Computed values

DFT-HSE06 predicts that strontium silver rhodium oxide (Sr$_2$AgRhO$_6$) (No. 14) has a calculated energy gap for one spin direction of 3.28 eV.